DFT results

We ran PBEsol on Sc3ZnN (Pm-3m, no. 221) and found that its longitudinal speed of sound in a polycrystal is 7.186 km/s, its transverse speed of sound in a polycrystal is 4.359 km/s and its elastic Debye temperature is 563.3 K. When MgHgBeS3 (Imm2, no. 44) (ε_biax = -4.5% in the (001) plane, all other strains zero) is calculated with HSEsol+SOC, the lowest optical phonon at the zone centre (negative if imaginary) is 11.49 cm⁻¹. We ran PBEsol on perovskite lanthanum lutetium oxide (uniaxially strained by +2% along [100]) and found that its lowest optical phonon at the zone centre (negative if imaginary) is 71.20 cm⁻¹, its mean electronic relative permittivity is 4.778 and its long-wavelength refractive index (mean over directions) is 2.186. When AsSeCl (P3m1, no. 156) is calculated with PET-MAD-S 1.6+D3(BJ) (machine-learned potential), the elastic constant C44 is 14.01 GPa and the Poisson's ratio (Hill average) is 0.233. We ran r²SCAN on ordered In0.5Al0.5Te (I4/mcm, no. 140) (remark: without LO-TO splitting) and found that its highest zone-center phonon is 342 cm-1. We ran HSE06 on NaRhGa (P4/nmm, no. 129) and found that its volume is 21.0 Å³/atom. We ran PBEsol+SOC on MgAu2Al (Fm-3m, no. 225) and found that its density of states within about 0.2 eV of the Fermi level is 0.268 states/eV per atom and its mean Fermi velocity is 12.62 10⁵ m/s. We ran r²SCAN on Ta4Co3 (P6/mmm, no. 191) and found that its resistivity at 300 K is 35.9 μΩ cm. We ran PET-OMat-S (machine-learned potential) on MgCu2GeTe4 (I-42m, no. 121) (at a pressure of 2 GPa) and found that its lowest optical phonon at the zone centre (negative if imaginary) is 38.82 cm⁻¹. We ran OFR2 on Sn6PbSi3 (R3m, no. 160) (remark: doubtful: it includes the strain energy of another functional's geometry) and found that its formation energy is 0.21 eV/atom. As measured, ZnTiO3 (R-3) has a density of 5.12 g/cm³ (298 K). We ran r²SCAN on zinc metatitanate (Cmc2_1, no. 36) and found that its density is 5.080 g/cm³, its mean distance to the nearest neighbour is 1.890 Å, its lattice constant a is 3.021 Å, its lattice constant b is 13.71 Å, its lattice constant c is 5.093 Å and its shortest distance from Zn to another atom is 1.912 Å. When SnSiO4 (I-4) (at 7.5 GPa) is calculated with DD-RSH-CAM, the calculated band gap is 6.55 eV. When InGa5N6 (P31m, no. 157) is calculated with r2SCAN+D3(BJ), the static dielectric constant is 10.3. We ran MACE-MPA-0 (machine-learned potential) on YInSe3 (Pnma) and found that its lowest optical phonon at the zone centre (negative if imaginary) is -36.22 cm⁻¹. When CoGe2 (Fm-3m) is calculated with optB88-vdW (remark: without LO-TO splitting), the highest zone-center phonon is 201 cm-1. When MnAlSn (Pnma, no. 62) is calculated with HSE06, the lowest optical phonon at the zone centre (negative if imaginary) is 99.59 cm⁻¹. We ran PET-OMat-S+D3(BJ) (machine-learned potential) on Hf2TiSiO8 (I-4m2, no. 119) (at a pressure of 3 GPa) and found that its volume is 11.3 Å³/atom. We ran rev-vdW-DF2 on SrAgIn2Ge (I4mm, no. 107) and found that its density of states within about 0.2 eV of the Fermi level is 0.252 states/eV per atom. When Mg3Pd6Ag2Au (C2/m, no. 12) (biaxial ε_∥ = +0.8%, (001) plane) is calculated with r²SCAN, the density of states within about 0.4 eV of the Fermi level is 0.325 states/eV per atom, the energy relative to the unstrained cell is 1.492 meV/atom and the mean in-plane stress, positive in tension is 1.852 GPa. When TiIrAg2 (P4/mmm, no. 123) is calculated with LDA, the magnetic moment is 0.02 μB/atom. When Mg2PtO4 (Pbam, no. 55) is calculated with HSE06, the calculated band gap is 3.71 eV. We ran HSE06 on Sn2TiS2Se4 (P-3m1) and found that its calculated smallest direct gap is 0.822 eV. We ran PET-OMat-S (machine-learned potential) on Co2RuSi2 (I4/mmm, no. 139) (biaxial ε_∥ = +1%, (001) plane) (remark: without LO-TO splitting) and found that its highest zone-center phonon is 520 cm-1. We ran PBEsol on TiTa3 (P4/nmm, no. 129) (constrained to the TiV3 lattice) and found that its density of states within about 0.2 eV of the Fermi level is 1.268 states/eV per atom.